Simulation summary

The Mo interstitial in cubic InAl3P4 (No. 215) (ordered alloy) was studied in DFT (r2SCAN) (remark: the spin is unsure; a lower state may be missing), where its number of singly occupied orbitals in the +3 charge state equals 3, its number of singly occupied orbitals in the +2 charge state equals 2, its number of singly occupied orbitals in the +1 charge state equals 1, its number of singly occupied orbitals in the 0 charge state equals 0.0, its Mo local moment for q = +3 (PAW sphere) equals 2.15 Bohr magnetons and its Mo local moment for q = +2 (PAW sphere) equals 1.42 Bohr magnetons.